Simulation summary

r2SCAN run on hexagonal Hf2N2S (space group P63/mmc, no. 194) finished: orientationally averaged effective hole mass (harmonic average) = 0.451 mₑ
PBEsol run on tetragonal KInSe2 (space group I-4m2, no. 119) finished: orientationally averaged effective hole mass (harmonic average) = 0.911 mₑ, modulus of rigidity (Hill average) = 13.01 GPa, Hill-averaged Young's modulus = 34.10 GPa, second-order elastic constant C11 = 70.03 GPa, second-order elastic constant C12 = 7.49 GPa
PBEsol run on rhombohedral B5P2As2Sb (space group R3m, no. 160) (remark: doubtful: the gap is so narrow that the bands may be inverted) finished: orientationally averaged effective hole mass (harmonic average) = 0.298 mₑ
r2SCAN run on rhombohedral ZnAlSbTe (space group R3m, no. 160) finished: orientationally averaged effective hole mass (harmonic average) = 0.218 mₑ
PBEsol run on MgCd4S5 (space group I-4) finished: orientationally averaged effective hole mass (harmonic average) = 0.369 mₑ, modulus of rigidity (Hill average) = 17.62 GPa, Hill-averaged Young's modulus = 48.18 GPa, second-order elastic constant C11 = 79.34 GPa, second-order elastic constant C12 = 48.06 GPa
MS-PBEl run on K2TlAsI6 (space group R3) finished: orientationally averaged effective hole mass (harmonic average) = 0.274 mₑ
LDA run on tetragonal Zn3WN4 (space group I-42m, no. 121) (remark: doubtful) finished: orientationally averaged effective hole mass (harmonic average) = 0.822 mₑ
r2SCAN run on tetragonal Pb4ZnS5 (space group I-4m2, no. 119) finished: orientationally averaged effective hole mass (harmonic average) = 0.687 mₑ
r2SCAN run on orthorhombic NaLiCu2S2 (space group Imm2, no. 44) finished: orientationally averaged effective hole mass (harmonic average) = 0.330 mₑ, maximum zone-centre vibrational frequency of the computational cell = 352.4 1/cm, alloy formation enthalpy from the P63/mmc parent compounds NaCuS and LiCuS = 14.41 meV/atom
r2SCAN run on KCaSb (space group P63/mmc) finished: orientationally averaged effective hole mass (harmonic average) = 0.183 mₑ
AM05 run on tetragonal Li2SiN2 (space group I4/mmm, no. 139) finished: orientationally averaged effective hole mass (harmonic average) = 1.352 mₑ, second-order elastic constant C11 = 52.50 GPa, second-order elastic constant C12 = 22.94 GPa, second-order elastic constant C13 = 36.57 GPa, second-order elastic constant C33 = 135.9 GPa
AM05 run on B1 SrO, at 8 GPa (remark: doubtful) finished: orientationally averaged effective hole mass (harmonic average) = 0.806 mₑ
PBEsol run on tetragonal BeZn3S4 (space group I-42m, no. 121) finished: orientationally averaged effective hole mass (harmonic average) = 0.419 mₑ, modulus of rigidity (Hill average) = 40.67 GPa, Hill-averaged Young's modulus = 104.9 GPa, second-order elastic constant C11 = 118.3 GPa, second-order elastic constant C12 = 65.76 GPa
vdW-DF3-opt1 run on trigonal PbCdSnS3 (space group P3m1, no. 156) finished: orientationally averaged effective hole mass (harmonic average) = 0.418 mₑ, modulus of rigidity (Hill average) = 26.36 GPa, Hill-averaged Young's modulus = 69.87 GPa, second-order elastic constant C11 = 100.3 GPa, second-order elastic constant C12 = 50.61 GPa
PBEsol run on Ga2TaNbO8 (space group P2) (remark: doubtful) finished: orientationally averaged effective hole mass (harmonic average) = 2.087 mₑ
r2SCAN run on monoclinic HfPtS2Se2 (space group C2/m, no. 12) finished: orientationally averaged effective hole mass (harmonic average) = 0.320 mₑ
r2SCAN run on GaIn3BAs5 (space group Cm) (remark: doubtful: the gap is so narrow that the bands may be inverted) finished: orientationally averaged effective hole mass (harmonic average) = 0.047 mₑ
WC run on rhombohedral NaKH2 (space group R3m, no. 160) finished: orientationally averaged effective hole mass (harmonic average) = 1.260 mₑ
r²SCAN+rVV10 run on monoclinic W4Te5Se3 (space group Cm, no. 8) finished: orientationally averaged effective hole mass (harmonic average) = 1.192 mₑ, maximum zone-centre vibrational frequency of the computational cell = 280.3 1/cm, alloy formation enthalpy from the P63/mmc parent compounds WSe2 and WTe2 = 18.89 meV/atom
PBEsol run on trigonal Mg2CdZn3S6 (space group P3m1, no. 156) (remark: doubtful) finished: orientationally averaged effective hole mass (harmonic average) = 0.633 mₑ
r2SCAN run on rhombohedral Pt4Ge4TeS3 (space group R3, no. 146) finished: orientationally averaged effective hole mass (harmonic average) = 0.311 mₑ, maximum zone-centre vibrational frequency of the computational cell = 325.2 1/cm, alloy formation enthalpy from the P213 parent compounds PtGeTe and PtGeS = 52.88 meV/atom
PBEsol run on Ca3BPO3 (space group P63/mmc) (remark: doubtful) finished: orientationally averaged effective hole mass (harmonic average) = 1.423 mₑ
GAM run on MgZn4SSe4 (space group R3m) finished: orientationally averaged effective hole mass (harmonic average) = 0.349 mₑ
r²SCAN+rVV10 run on FeAsF6 (space group R-3) (remark: not the ground state) finished: orientationally averaged effective hole mass (harmonic average) = 1.092 mₑ, largest local magnetic moment (spin contribution) = 4.151 Bohr magnetons